r²SCAN run on zinc metastannate (ZnSnO3) (Amm2), keeping the ZnGeO3 lattice (remark: without LO-TO splitting) finished: highest zone-center phonon = 862 cm⁻¹
AM05 run on RbLiSe (P-6m2) finished: electron effective mass = 0.28 electron masses
vdW-DF2 run on Cu3Si2 (R-3m) finished: density of states within about 0.2 eV of the Fermi level = 0.313 states/eV per atom
HSE06 run on Ga4Sb3P (P-43m), -1.5% strain applied along the [111] axis finished: theoretical smallest direct gap = 0.791 eV
PBEsol run on rutile iridium oxide, +2% [100] uniaxial strain, lateral dimensions fixed finished: lowest optical phonon at the zone centre (negative if imaginary) = 179.3 cm⁻¹
PBEsol run on SrLaAuSTe2 (Cmcm), (001) biaxial strain, ε = -0.8% (remark: doubtful) finished: static dielectric constant = 18.0
r²SCAN run on TaW3Si8 (Pmmm) finished: lattice constant a = 3.223 Å, lattice constant b = 6.447 Å, lattice constant c = 7.891 Å, density = 9.693 g/cm³, mean distance to the nearest neighbour = 2.614 Å
PET-OMat-S (machine-learned potential) run on Hf2ZrIr6Pt3 (C2/m) finished: volume = 15.8 Å³ per atom